Crystal & Symmetry & Functional & Result \\
\hline
Sc4Te2Se & R-3m & DFT-PBEsol & bulk elastic modulus 69 GPa \\
Ag$_{2}$HgGeTe$_{3}$S & P1 & r²SCAN+rVV10 & modulus of rigidity (G) 13 GPa; Young's modulus (Y) 34 GPa \\
Li$_{2}$GeTeO$_{6}$ & R3 & DFT-HSE06 & formation energy from the elements -1.6 eV per atom \\
Ag16Sn7OsSe16S8 & Pm & r²SCAN+rVV10 & calculated bandgap energy 0.0 eV \\
EuAl$_{2}$Se$_{4}$ & Cccm & DFT-r2SCAN & volume per atom 27 Å³ per atom \\
KRhCd3 & Imma & DFT-r2SCAN & formation energy from the elements -0.1 eV per atom \\
Ba$_{2}$Bi$_{2}$O$_{5}$ & P2$_{1}$/m & DFT-HSE06 & volume per atom 22 Å³ per atom \\
Hf$_{2}$Pb & I4/mcm & DFT-r2SCAN & net spin moment 0.0 Bohr magnetons per atom \\
Bi2OTe2 & P4/nmm & HSE06+D3 & net spin moment 0.0 Bohr magnetons per atom \\
Gd$_{2}$Ni$_{7}$(10$\bar{1}$1) surface & R$\bar{3}$m & DFT-r2SCAN & surface energy σ 1.9 J m-2 \\
Hf$_{5}$GaSn$_{3}$(10$\bar{1}$1) surface & P6$_{3}$/mcm & DFT-r2SCAN & workfunction 4.0 eV \\
GdAg$_{3}$Br$_{6}$ & C2 & DFT-HSE06 & calculated direct gap E$_{g}$^dir 3.47 eV \\